Calculated properties

ωB97X-D3(BJ) predicts that the transition state of the gas-phase protolysis MnCp2 + HCl → MnCpCl + CpH (sextet path) has a breaking Mn–C bond length of 2.31 Å, a Mayer bond order of the scissile manganese–carbon bond of 1.10, a breaking H–Cl bond length of 1.33 Å, a Mayer bond order of the scissile hydrogen–chlorine bond of 0.81, a Mn-Cl distance (forming bond) of 2.69 Å and a Mayer bond order of the developing manganese–chlorine bond of 0.31.